Crystal; Space group; System; Theory; Remark; Result
orthorhombic Au6AgBi5In4; Fmmm, No. 69; -; HISS; -; volume per atom 23.2 A^3/atom
Ca2Rh2As; P-1; Bi substituting for As, 1 in 6; DFT (PBEsol); -; energy of substitution 1.10 eV
TaIrO4; C2/m; (100) surface, 11.9 Å film; MS0; -; valence band maximum below the vacuum level 6.32 eV
hexagonal LaIrSn; P-62m, No. 189; (10-10) face, 19.3 Å film; optB86b-vdW; doubtful: it includes the strain energy of another functional's geometry; surface energy per unit area 1.34 J/m2
tetragonal MgPtIn4; I4/mcm, No. 140; Co substituting for Pt (Co(Pt)), 1 in 4; HSE06 hybrid DFT; -; near-Fermi-level density of states (DOS, window half-width ≈ 0.4 eV) 0.394 states/eV per atom
cubic PuPt5; F-43m, No. 216; Ni substituting for Pt (Ni(Pt)) (6-fold site), 1 in 20; MACE-MPA-0 (machine-learned potential); not the ground state; energy of substitution -0.08 eV
hexagonal Mg2PdAl; P6_3/mmc, No. 194; -; EAM (force field); -; volume per atom 20.1 A^3/atom
trigonal In5GaSe6; P3m1, No. 156; neutral In vacancy defect (Vac(In)) (site 2 of 5), 36-atom cell, from the pure elements; r2SCAN+D3(BJ); doubtful; formation enthalpy 2.91 eV
SrCaMg4O6; C2/m; -; r2SCAN meta-GGA; -; me* 0.43 m₀
tetragonal RuAl2; I4/mmm, No. 139; (001) face, 12.6 Å film; r2SCAN meta-GGA; -; surface energy per unit area 1.79 J/m2
cubic Co6BPb2; Fm-3m, No. 225; -; PBEsol+DMFT; -; "largest lasting magnetic moment of any d shell in the paramagnetic regime 0.586 μB; largest instantaneous d-shell moment m_inst 1.517 μB; m*/m_band 2.081"
monoclinic KLa2TaO6; C2/m, No. 12; neutral O vacancy defect (Vac(O)) (site 4 of 4), 40-atom cell; HSE06 hybrid DFT; -; "computed width of the largest electronic gap close to EF 3.481 eV; computed energy gap between occupied and unoccupied states 1.673 eV"